Q: What does PBE0-D3(BJ) give for gaseous VCl3I?
A: The molecular dipole is 0.55 D, the HOMO eigenvalue is -7.76 eV, the calculated E_gap (HOMO-LUMO) is 3.02 eV, the E_ZPVE is 13.2 kJ/mol, the standard absolute molar entropy, 298 K is 391 J/(mol K) and the harmonic wavenumber of the most intense infrared absorption is 483 1/cm.

Q: What does PBE0-D3(BJ) give for the gas-phase reaction GeH2(OH2) → GeH2 + H2O?
A: The reactant Ge-O distance to the leaving group is 2.242 Å, the Wiberg-Mayer bond order to the leaving group (total) is 0.33, the relaxed stretching force constant of the bond being broken is 51 N/m, the Bader fragment charge of the leaving ligand before dissociation is 0.06 e and the electronic dissociation energy to unrelaxed fragments is 64 kJ/mol.

Task: estimate the r²SCAN ΔSCF on r²SCAN+rVV10 geometries result for a Hf atom (in ClH4HfN2; bonded to 2 N and Cl, and to 4 N of the surface) of the adsorbed product of the step N-HfCl2(NH2)* + NH3 → N-HfCl(NH2)2* + HCl (earlier: HfCl4 binds at N-H and loses Cl as HCl, then NH3 replaces the grafted group's Cl with NH2, releasing HCl) on β-Si3N4(0001) with 6.0 NH2 and 6.0 NH per nm² (coverage 0.67 per nm²) (remark: not checked against measurements; the product may have lower forms; less sure for a transition metal in a compound).
Answer: ΔBE(Hf 4f7/2) vs. gas-phase HfCl4 (reference Hf bonded to 4 Cl) -4.78 eV, initial-state component of the Hf 4f7/2 binding energy shift with respect to Hf coordinated by 4 Cl atoms in gaseous HfCl4 -3.55 eV and final-state component ΔE_final of the Hf 4f7/2 shift from Hf bonded to 4 Cl in HfCl4 gas -1.23 eV

Task: estimate the LAK ΔSCF on r²SCAN geometries result for a metal with a share of the trapped electrons at an O vacancy (charge 0) in amorphous oxide with a metal composition of In:Ga:Zn = 2:1:1 (remark: not checked against measurements; a learned potential made the glass; some sites may ionize in a larger cell; some sites include a lasting rearrangement of the glass).
Answer: mean In 3d core-level binding-energy shift over the 8 sites bonded to 5 O (relative to the In mean in the defect-free film) -0.43 eV

Q: What does DFT-HSE06 give for oxygen vacancy in amorphous In–Ga–O (In:Ga = 1:5) (average over 10 sites with 1 In + 2 Ga around the O site, E_F at the CBM, relative to ½O2) (remark: a learned potential made the glass; not checked against measurements)?
A: The formation energy in charge state +2 is 4.58 eV and the formation energy in charge state 0 is 3.81 eV.

Q: What does rev-vdW-DF2 give for an ordered monolayer of the carboxylic acid C5H10O2 (R-COOH → RCOO* + ½ H2, R = butyl) on bare Cu(111) substrate (packing density 5.21 molecules/nm², 2 per supercell) (remark: this kind of calculation missed its lab check)?
A: The monolayer thickness (top atom of the uncoated surface to top atom of the molecules, excluding H) is 7.2 Å.

Q: What does transition-state theory on optB88-vdW//r²SCAN+rVV10 give for the reaction [C4H11O2Si]* + Ru(tmm)(CO)3 → [C4H11O2Si]Ru(tmm)(CO)2* + CO (Ru(tmm)(CO)3 = tricarbonyl(trimethylenemethane)ruthenium) at a full inhibitor layer of butyltrihydroxysilane (bound by Si(nBu)(OH)3 + H* → SiC4H11O2* + H2O; 2.8 per nm²), less one molecule per cell, on amorphous SiO2 with 4.1 OH/nm² (at a gas pressure of 10 Pa, in a 1.45 nm² simulation cell) (remark: not checked against measurements; from a constrained structure, not a true saddle; one patch of a glass that a learned potential made; the slab has a lower form; with estimated vibrations)?
A: The log10(net TOF / s⁻¹) at 150 °C, without competing reactions is -12.5, the log10(net TOF / s⁻¹) at 250 °C, without competing reactions is -10.5 and the log10(net TOF / s⁻¹) at 350 °C, without competing reactions is -9.0.

Q: What does HISS give for N on O's site in amorphous In-Ga-Zn oxide (In:Ga:Zn = 1:1:2) (at an O site originally bonded to Zn at 1.94 Å, Zn at 2.00 Å, In at 2.12 Å, Ga at 2.14 Å) (remark: a learned potential made the glass; not checked against measurements, and a related check on crystals missed; one site in one model)?
A: The V_O filling energy per ½N2 (charge 0 vacant, -1 occupied, ε_F at the CBM, negative if energy is released) is -0.57 eV and the V_O filling energy per ½N2 (charge +2 vacant, -1 occupied, ε_F at the CBM, negative if energy is released) is -2.40 eV.

Task: estimate the DFT-HSE06 result for a Si atom (bonded to 3 O at 1.61 to 1.66 Å and 1 Si at 2.55 Å; 1.4 Å from the defect's centre; 2.8 Å into the amorphous SiO2 from the interface) at an O vacancy (charge 0; 3.8 Å into the amorphous SiO2 from the interface) in a stack of SiO2/Si(111) (remark: one small model of the interface).
Answer: IAO atomic charge of silicon in the electronic ground state 1.39 e

Q: What does r²SCAN+rVV10//rev-vdW-DF2 give for the reaction Mo(cyclo[C(CHCH3)CHCHCHCHCH])(PhEt)* → Mo(PhEt)* + cyclo[C(CHCH3)CHCHCHCHCH]* on Mo(321) (PhEt: ethylbenzene) (remark: this method puts whole depositions too far uphill; close to its periodic image, so may depend on the cell's size)?
A: The reaction energy with each species adsorbed separately is -0.71 eV.

Task: estimate the DD-PBE0 on HSE06 geometries result for gallium-site chromium in InGaZnO4 (P2/m, #10) (Ga and Zn ordered in rows, charge +2, spin 1/2, about Cs symmetry, nucleus: Cr with 5 O at 1.63 to 2.15 Å, part of the defect and with the most spin) (remark: transition-metal guests' couplings missed their lab check; the orbital term is left out, and may be large).
Answer: ⁵³Cr isotropic HFCC a_iso 25.5 MHz and axial part (A∥ − A_iso)/2 of the ⁵³Cr hyperfine tensor 27.1 MHz

Task: estimate the ωB97X-D3(BJ) result for the gas-phase proton-transfer reaction NbF5 + HCl → NbClF4 + HF.
Answer: Nb-Cl distance (new bond, first product) 2.25 Å, Mayer bond index for the Nb-Cl bond formed in the first product 1.12, Hirshfeld charge of Nb in the first product 1.06 e, r(H–F) for the bond formed in the second product 0.93 Å and H-F Mayer BO (bond formed, product 2) 0.97

Q: What does RPBE ΔSCF on r²SCAN+rVV10 geometries give for a C atom (in C4H10AlO; bonded to 3 H and C; one of 2 alike) of reacted AlMe2(OiPr) (split into C4H10AlO (on Ru) and CH4 (with H from the slab, with no bond to the surface)) on Ru(0001), with a full layer of H in fcc hollows (coverage 0.99 per nm²) (remark: its lab check passed, but had no case like this; other products may be lower; the hole is probably overscreened in this small cell)?
A: The C 1s core-electron binding energy (CEBE) from E_F on a scale anchored to one measured line is 284.74 eV.

Q: What does transition-state theory with Eckart tunneling on r²SCAN-D4//ωB97X-D3(BJ) give for the gas-phase protolysis WF6 + (CH3)2NNH2 → W(CH3N(CH3)NH)F5 + HF (remark: the same calculation in ωB97M-V missed its lab check on rates)?
A: The log10(k_∞/cm³ molecule⁻¹ s⁻¹) at 100 °C is -23.3, the log10(k_∞/cm³ molecule⁻¹ s⁻¹) at 200 °C is -21.7, the log10(k_∞/cm³ molecule⁻¹ s⁻¹) at 300 °C is -20.6 and the log10(k_∞/cm³ molecule⁻¹ s⁻¹) at 400 °C is -19.7.

Task: estimate the scalar-relativistic MP2 result for a free pair of neutral zinc and tungsten atoms (lowest-energy state found, with respect to the isolated atoms) (remark: not checked against measurements).
Answer: V(r = 0.35 Å) 7798.0 eV, V(r = 0.8 Å) 433.4 eV and V(r = 0.9 Å) 258.6 eV

Q: What does rev-vdW-DF2 give for the reaction MoOCl* → MoO* + Cl* on Mo/N-terminated β-Mo2N(001) (remark: this method puts whole depositions too far uphill)?
A: The reaction energy with each species adsorbed separately is 0.91 eV.